{"formula": "WPt2Cu", "sg": "P4/mmm", "xc": "rev-vdW-DF2", "elastic stiffness constant C13 [GPa]": 190.1, "elastic stiffness constant C33 [GPa]": 308.2, "elastic stiffness constant C44 [GPa]": 133.4, "Poisson's ratio from the Hill-averaged bulk and shear moduli": 0.300, "longitudinal sound velocity vl (polycrystalline) [km/s]": 4.600, "transverse elastic wave velocity in the polycrystal [km/s]": 2.458}
{"formula": "Cd2YBiO6", "sg": "R3", "xc": "PBEsol", "elastic stiffness constant C13 [GPa]": 99.84, "elastic stiffness constant C33 [GPa]": 168.0, "elastic stiffness constant C44 [GPa]": 59.14, "Poisson's ratio from the Hill-averaged bulk and shear moduli": 0.327, "longitudinal sound velocity vl (polycrystalline) [km/s]": 5.360, "transverse elastic wave velocity in the polycrystal [km/s]": 2.718}
{"formula": "O4SiZn2", "sg": "I-42m", "xc": "PBEsol", "elastic stiffness constant C13 [GPa]": 97.84, "elastic stiffness constant C33 [GPa]": 129.9, "elastic stiffness constant C44 [GPa]": 55.12, "Poisson's ratio from the Hill-averaged bulk and shear moduli": 0.352, "longitudinal sound velocity vl (polycrystalline) [km/s]": 6.026, "transverse elastic wave velocity in the polycrystal [km/s]": 2.879}
{"formula": "SrAg2S2", "sg": "P-3m1", "xc": "HSE06", "elastic stiffness constant C13 [GPa]": 38.07, "elastic stiffness constant C33 [GPa]": 92.72, "elastic stiffness constant C44 [GPa]": 25.54, "Poisson's ratio from the Hill-averaged bulk and shear moduli": 0.295, "longitudinal sound velocity vl (polycrystalline) [km/s]": 4.149, "transverse elastic wave velocity in the polycrystal [km/s]": 2.235}
{"formula": "Bi2SSn2Te4", "sg": "R3m", "xc": "rVV10", "elastic stiffness constant C13 [GPa]": 21.75, "elastic stiffness constant C33 [GPa]": 39.79, "elastic stiffness constant C44 [GPa]": 8.15, "Poisson's ratio from the Hill-averaged bulk and shear moduli": 0.339}
{"formula": "PdSi", "sg": "P4/nmm", "xc": "PBEsol", "elastic stiffness constant C13 [GPa]": 126.3, "elastic stiffness constant C33 [GPa]": 352.3, "elastic stiffness constant C44 [GPa]": 86.75, "Poisson's ratio from the Hill-averaged bulk and shear moduli": 0.355}
{"formula": "In2Ga2S3Se", "sg": "P3m1", "xc": "PBEsol+D3(BJ)", "elastic stiffness constant C13 [GPa]": 15.93, "elastic stiffness constant C33 [GPa]": 55.51, "elastic stiffness constant C44 [GPa]": 12.77, "Poisson's ratio from the Hill-averaged bulk and shear moduli": 0.267}
{"formula": "CMgSc2", "sg": "R-3m", "xc": "PBEsol", "elastic stiffness constant C13 [GPa]": 16.91, "elastic stiffness constant C33 [GPa]": 123.0, "elastic stiffness constant C44 [GPa]": 23.55, "unscreened plasma energy averaged over polarisation directions [eV]": 3.164, "Drude plasma frequency for light polarized in the basal plane [eV]": 3.812, "ħω_p,c [eV]": 0.991}
{"formula": "AlClHgS", "sg": "P3m1", "xc": "rVV10", "elastic stiffness constant C13 [GPa]": 6.85, "elastic stiffness constant C33 [GPa]": 28.22, "elastic stiffness constant C44 [GPa]": 4.25, "Poisson's ratio from the Hill-averaged bulk and shear moduli": 0.291}
{"formula": "AlCrMn", "sg": "I4mm", "xc": "HISS", "elastic stiffness constant C13 [GPa]": 128.6, "elastic stiffness constant C33 [GPa]": 356.9, "elastic stiffness constant C44 [GPa]": 147.9, "Poisson's ratio from the Hill-averaged bulk and shear moduli": 0.207, "longitudinal sound velocity vl (polycrystalline) [km/s]": 8.033, "transverse elastic wave velocity in the polycrystal [km/s]": 4.883}
{"formula": "GaMgNi2", "sg": "P4/mmm", "xc": "SOGGA", "elastic stiffness constant C13 [GPa]": 132.1, "elastic stiffness constant C33 [GPa]": 147.9, "elastic stiffness constant C44 [GPa]": 101.8, "Poisson's ratio from the Hill-averaged bulk and shear moduli": 0.341, "longitudinal sound velocity vl (polycrystalline) [km/s]": 5.383, "transverse elastic wave velocity in the polycrystal [km/s]": 2.646}
{"formula": "Cd5MgS2Te4", "sg": "P3m1", "xc": "HISS", "elastic stiffness constant C13 [GPa]": 32.48, "elastic stiffness constant C33 [GPa]": 81.15, "elastic stiffness constant C44 [GPa]": 13.96, "Poisson's ratio from the Hill-averaged bulk and shear moduli": 0.345, "longitudinal sound velocity vl (polycrystalline) [km/s]": 3.637, "transverse elastic wave velocity in the polycrystal [km/s]": 1.767}
{"formula": "MoNi2Zn", "sg": "P4/mmm", "xc": "HSE06", "elastic stiffness constant C13 [GPa]": 150.1, "elastic stiffness constant C33 [GPa]": 270.6, "elastic stiffness constant C44 [GPa]": 134.3, "Poisson's ratio from the Hill-averaged bulk and shear moduli": 0.285, "longitudinal sound velocity vl (polycrystalline) [km/s]": 5.960, "transverse elastic wave velocity in the polycrystal [km/s]": 3.270}
{"formula": "ordered BeZn2S2.5Se0.5", "sg": "P3m1", "xc": "PBEsol", "elastic stiffness constant C13 [GPa]": 46.13, "elastic stiffness constant C33 [GPa]": 167.6, "elastic stiffness constant C44 [GPa]": 32.81, "Poisson's ratio from the Hill-averaged bulk and shear moduli": 0.294, "longitudinal sound velocity vl (polycrystalline) [km/s]": 5.734, "transverse elastic wave velocity in the polycrystal [km/s]": 3.095}
{"formula": "TiNbMoZn", "sg": "P4mm", "xc": "HSE06", "elastic stiffness constant C13 [GPa]": 105.2, "elastic stiffness constant C33 [GPa]": 221.2, "elastic stiffness constant C44 [GPa]": 21.63, "Poisson's ratio from the Hill-averaged bulk and shear moduli": 0.392, "longitudinal sound velocity vl (polycrystalline) [km/s]": 5.167, "transverse elastic wave velocity in the polycrystal [km/s]": 2.175}
{"formula": "Al4AsB2P5", "sg": "P3m1", "xc": "PBEsol", "elastic stiffness constant C13 [GPa]": 52.70, "elastic stiffness constant C33 [GPa]": 230.6, "elastic stiffness constant C44 [GPa]": 46.08, "Poisson's ratio from the Hill-averaged bulk and shear moduli": 0.263, "estimated Vickers hardness (empirical correlation) [GPa]": 8.077, "longitudinal sound velocity vl (polycrystalline) [km/s]": 7.718}
{"formula": "ordered Mg0.25Cd0.25Zn0.5O", "sg": "I-42m", "xc": "PBEsol", "elastic stiffness constant C13 [GPa]": 115.4, "elastic stiffness constant C33 [GPa]": 141.9, "elastic stiffness constant C44 [GPa]": 52.24, "Poisson's ratio from the Hill-averaged bulk and shear moduli": 0.379, "longitudinal sound velocity vl (polycrystalline) [km/s]": 5.636, "transverse elastic wave velocity in the polycrystal [km/s]": 2.487}
{"formula": "ordered Mg0.25Cd0.25Hg0.5S", "sg": "P3m1", "xc": "PBEsol", "elastic stiffness constant C13 [GPa]": 43.64, "elastic stiffness constant C33 [GPa]": 90.14, "elastic stiffness constant C44 [GPa]": 14.21, "Poisson's ratio from the Hill-averaged bulk and shear moduli": 0.374, "longitudinal sound velocity vl (polycrystalline) [km/s]": 3.795, "transverse elastic wave velocity in the polycrystal [km/s]": 1.704}
{"formula": "AlLaLi2O4", "sg": "I-42m", "xc": "PBEsol", "elastic stiffness constant C13 [GPa]": 85.08, "elastic stiffness constant C33 [GPa]": 143.7, "elastic stiffness constant C44 [GPa]": 51.46, "Poisson's ratio from the Hill-averaged bulk and shear moduli": 0.305, "longitudinal sound velocity vl (polycrystalline) [km/s]": 6.550, "transverse elastic wave velocity in the polycrystal [km/s]": 3.469}
{"formula": "ordered AlP0.25As0.5Sb0.25", "sg": "R3m", "xc": "PBEsol", "elastic stiffness constant C13 [GPa]": 36.86, "elastic stiffness constant C33 [GPa]": 136.3, "elastic stiffness constant C44 [GPa]": 32.18, "Poisson's ratio from the Hill-averaged bulk and shear moduli": 0.272, "estimated Vickers hardness (empirical correlation) [GPa]": 5.606, "longitudinal sound velocity vl (polycrystalline) [km/s]": 5.747}
{"formula": "CaRh2O6", "sg": "P-31m", "xc": "PBEsol", "elastic stiffness constant C13 [GPa]": 66.82, "elastic stiffness constant C33 [GPa]": 87.48, "elastic stiffness constant C44 [GPa]": 43.48, "largest atomic spin magnetic moment [Bohr magnetons]": 0.442, "Poisson's ratio from the Hill-averaged bulk and shear moduli": 0.316, "longitudinal sound velocity vl (polycrystalline) [km/s]": 5.552}
{"formula": "Al2GdPt5", "sg": "I4/mmm", "xc": "HSE06", "elastic stiffness constant C13 [GPa]": 141.6, "elastic stiffness constant C33 [GPa]": 262.5, "elastic stiffness constant C44 [GPa]": 86.62, "largest atomic spin magnetic moment [Bohr magnetons]": 7.055, "Poisson's ratio from the Hill-averaged bulk and shear moduli": 0.324, "longitudinal sound velocity vl (polycrystalline) [km/s]": 4.275}
{"formula": "MgRh2Al", "sg": "P4/mmm", "xc": "HSE06", "elastic stiffness constant C13 [GPa]": 98.39, "elastic stiffness constant C33 [GPa]": 262.9, "elastic stiffness constant C44 [GPa]": 98.51, "Poisson's ratio from the Hill-averaged bulk and shear moduli": 0.253, "longitudinal sound velocity vl (polycrystalline) [km/s]": 6.145, "transverse elastic wave velocity in the polycrystal [km/s]": 3.533}
{"formula": "CCuTaTi", "sg": "R3m", "xc": "PBEsol", "elastic stiffness constant C13 [GPa]": 114.0, "elastic stiffness constant C33 [GPa]": 243.1, "elastic stiffness constant C44 [GPa]": 17.54, "unscreened plasma energy averaged over polarisation directions [eV]": 2.418, "Drude plasma frequency for light polarized in the basal plane [eV]": 2.609, "ħω_p,c [eV]": 1.980}